HSE run on Ca3Pd2Au in P4/mmm, no. 123 finished: calculated energy gap = 0.00 eV
WC run on PdPt2Al3 in P4/mmm, no. 123 finished: calculated energy gap = 0.00 eV
rVV10 run on ZrSn2S3Se3 in P3m1 finished: calculated energy gap = 0.19 eV
HSE12s run on TaPt2 in Immm, no. 71 finished: calculated energy gap = 0.00 eV
HSE run on YMn2SiP in I4mm, no. 107 finished: calculated energy gap = 0.00 eV
HSE run on Li5InO4 in P2/m finished: calculated energy gap = 5.01 eV
WC run on AlGaO2 in Cc finished: calculated energy gap = 2.35 eV
LAK run on TiRhAs in F-43m, no. 216, +2% uniaxial strain along [111] finished: calculated energy gap = 1.03 eV